First-principles data

Ni (Fm-3m), (110) surface, 9.8 Å film
functional: MACE-MPA-0 (machine-learned potential)
surface formation energy: 3.27 J/m^2
observed: Ni (Fm-3m): mean surface energy 1.73 J/m²

(11-20) ScAgS2 surface (R3m, rhombohedral), thickness t = 5.6 Å
functional: MACE-MPA-0 (machine-learned potential)
surface formation energy: 0.54 J/m^2

(10-10) wurtzite cadmium sulfide surface, thickness t = 3.6 Å
functional: GGA-PBE
remark: doubtful: it includes the strain energy of another functional's geometry
surface formation energy: 0.24 J/m^2

ZrTiC2 (P4/mmm), (110) surface, 6.8 Å film
functional: GGA-PBE
surface formation energy: 1.52 J/m^2

(10-10) wurtzite gallium phosphide surface (P63mc, hexagonal), thickness t = 13.3 Å
functional: PET-MAD-S 1.6+D3(BJ) (machine-learned potential)
surface formation energy: 0.94 J/m^2
observed: GaP (zinc-blende, F-43m): surface energy 1.9 J/m² ((110) face)

(100) ordered Sb0.5PAs0.5Ga surface (Imm2, orthorhombic), thickness t = 7.8 Å
functional: GGA-PBE
surface formation energy: 0.53 J/m^2

(100) monoclinic gallium oxide surface, thickness t = 18.2 Å
functional: WC
remark: doubtful: it includes the strain energy of another functional's geometry
surface formation energy: 0.75 J/m^2

(110) MoTiSi4 surface (F222, orthorhombic), thickness t = 8.2 Å
functional: PET-OMAD-S (machine-learned potential)
surface formation energy: 2.52 J/m^2

(100) CuCsCl2Br surface (Cmcm, orthorhombic), thickness t = 7.2 Å
functional: PET-OMat-S (machine-learned potential)
surface formation energy: 0.11 J/m^2

(001) indium bismuthide surface (P4/nmm, tetragonal), thickness t = 15.0 Å
functional: LDA
remark: doubtful: it includes the strain energy of another functional's geometry
surface formation energy: 0.32 J/m^2

Si3CGe2 (P3m1), (11-20) surface, 5.4 Å film
functional: PET-MAD-S 1.6 (machine-learned potential)
surface formation energy: 0.89 J/m^2

(010) ordered ZrSi0.5Ge0.5 surface (Pmn21, orthorhombic), thickness t = 7.0 Å
functional: GGA-PBEsol
surface formation energy: 2.26 J/m^2